Ba<sub>2</sub>HfO<sub>6</sub>Pt (Fm-3m) by HSEsol -> total magnetic moment per atom 0.00 μ_B/atom